Simulation summary

compound & symmetry & system & theory & result \\
\hline
CuPt$_{3}$ & C2/m & - & r2SCAN+D3(BJ) & density of states within about 0.4 eV of the Fermi energy 1.006 states/eV per atom \\
MnAu2 & Pnma & Zn substituting for Mn, 1 in 8 & AM05 & density of states within about 0.4 eV of the Fermi energy 0.515 states/eV per atom; spin polarization near the Fermi level -5.16 %; M$_{tot}$ per cell 3.988 μB; highest spin moment of any atom 3.884 μB \\
Ga$_{2}$Ir$_{3}$La$_{3}$ & P2$_{1}$/m & - & SOGGA & density of states within about 0.4 eV of the Fermi energy 0.652 states/eV per atom \\
IrNb$_{2}$Ta & P4$_{2}$/mmc & neutral N interstitial (N$_{i}$), 32-atom supercell & HSE06 & density of states within about 0.4 eV of the Fermi energy 0.437 states/eV per atom \\